DFT results

HSE06 on r2SCAN+rVV10 geometries gives tetragonal (P42/nmc) HfO2 with C on 3.12% of the anion sites and compensating vacancies on 3.12% of the O sites (stress-free, Hf32C2O60 cell) (remark: not checked against measurements; the tetragonal cell is distorted, and is tetragonal only on average) a HOMO offset relative to the polar orthorhombic Pca2_1 phase, with levels aligned at the anions of -1.69 eV and a lowest unoccupied level relative to that of the polar Pca21 phase, aligned at the anions of 0.26 eV.
r2SCAN+rVV10 predicts that Re at the CSL interface of Mo(110) with two graphene layers (solute density one per 1.12 nm², 16:22 coincidence cell, 6.2° rotation, graphene strained by -0.1% and -2.6%) (remark: not checked against measurements; an idealized interface, with no sites tried inside the graphene) has a ΔE$_{seg}$^s, bulk Mo substitutional site → Mo fracture surface (negative if segregation is favored) of 0.01 eV.
harmonic transition-state theory on RPBE//rev-vdW-DF2 gives dissociation of adsorbed AlH$_3$I into AlH$_2$I* and H* on Al-terminated ZrAl$_3$(110) (D0₂₃ structure) a log10 of the rate constant of the forward reaction in s⁻¹ at 200 °C of 12.4, a log10 of the rate constant of the forward reaction in s⁻¹ at 300 °C of 12.6, a log10 of the rate constant of the forward reaction in s⁻¹ at 400 °C of 12.7 and a base-10 logarithm of the per-site reverse rate constant in s⁻¹ at 300 °C and unit coverages of 10.2.
r2SCAN on PBEsol geometries predicts that a random distribution of Ge on the Al sublattice of cubic nickel monoaluminide (Pm$\bar{3}$m) (defect-to-lattice-site ratio 25.0:100, corresponding to 50% of the aluminum positions) has an approximate Ni share of the projected DOS at the Fermi level of 80 %, an approximate Al share of the projected DOS at the Fermi level of 5 % and an approximate Ge share of the projected DOS at the Fermi level of 16 %.